Calculated properties

We ran DFT (PBE) on trigonal SnC2Si9 (#143) and found that its mass per unit volume is 3.139 g/cm3, its ⟨dNN⟩ is 2.017 Å, its unit-cell parameter a is 6.322 Å, its unit cell dimension c is 6.044 Å, its average distance from Sn to its 4 nearest neighbors is 2.496 Å and its average distance from C to its 4 nearest neighbors is 1.961 Å.
We ran DFT (PBEsol) on monoclinic Ag2CeYSe4 (#12) and found that its magnetic moment is 0.12 Bohr magnetons per atom.
When a neutral vacant Li site in hexagonal LiIO3 (supercell of 30 atoms) is calculated with DFT (PBE), the mean radial displacement of the defect's first coordination shell (positive outward) is 0.149 Å and the maximum change in position of a host atom is 0.547 Å.
Experiment gives GaP (F-43m) a surface energy of 2.6 J/m² (single crystal, (100) face, indentation bend fracture). When the wurtzite GaP (11-20) surface (#186) (5.7 Å thick film) is calculated with DFT (PBEsol), the E_surf is 0.84 J m-2.
When the (110) surface of FeNiZnSn (P4mm) (6.4 Å film) is calculated with WC, the magnetic moment is 0.67 Bohr magnetons per atom.
When the monoclinic Sn2SiGe3 (010) surface (#8) (hydrogen-terminated film, 8.5 Å thick) is calculated with hybrid DFT (HSE06), the calculated Eg^dir is 1.916 eV.
When the trigonal SnGe2S3 (11-20) surface (#156) (5.8 Å thick film) is calculated with DFT (LDA) (remark: doubtful: it includes the strain energy of another functional's geometry), the E_surf is 0.52 J m-2.
When a (110)-oriented film of CrCo (roughly 9 Å in thickness, a {100} face of the cubic parent, outermost chromium substituted with niobium) is calculated with DFT (PBE) (remark: doubtful), the spin polarization near the Fermi level is 12.58 %.
When monoclinic SnGe2Si21 (#8) is calculated with DFT (PBEsol), the mean atomic volume is 20.7 Å^3/atom.
Measurements on LiCl (Fm-3m) find a formation enthalpy of -408.6 kJ/mol (298 K). When B1 LiCl is calculated with DFT (PBE), the E_f is -1.85 eV atom⁻¹.
We ran HSE06@PBE on a (010)-oriented film of ZrO2 (~10 Å thick) and found that its E_vac − E_CBM is 3.18 eV.
When a Sn atom occupying a Zr lattice site (site 3 of 3) in tetragonal HfZr7N8 (#139) (with 14.3% tin) is calculated with rSCAN, the electronic DOS in a window of about ±0.4 eV centered on the Fermi energy is 0.303 states/eV per atom.
When the monoclinic GeSiO4 (001) surface (#4) (7.1 Å thick film) is calculated with PET-MAD-S 1.6 (machine-learned potential), the E_surf is 1.70 J m-2.
When a Bi atom occupying a Sn lattice site (next to 4 Ge) in trigonal Sn2GeSi (#156) (on 1 of 16 sublattice sites) is calculated with DFT (PBEsol), the substitution energy is 0.76 eV.
When a neutral vacant Nb site in hexagonal TaNbC2 (#187) (relative to the pure elements, supercell of 32 atoms) is calculated with PET-MAD-S 1.6 (machine-learned potential), the energy of formation is 5.04 eV.
When the gamma-CsPbI3 (010) surface (7.3 Å thick film) is calculated with DFT (PBE), the E_vac − E_CBM is 3.41 eV.